{"compound": "NiAs-type AlP", "space_group": "P63/mmc, no. 194", "method": "HSE06", "lowest zone-centre optic mode frequency (negative when imaginary) [cm-1]": 182.5}
{"compound": "SNF", "space_group": "P-421c, no. 114", "system": "external pressure of 2 GPa", "method": "PET-MAD-S 1.6+D3(BJ) (machine-learned potential)", "lowest zone-centre optic mode frequency (negative when imaginary) [cm-1]": 64.77}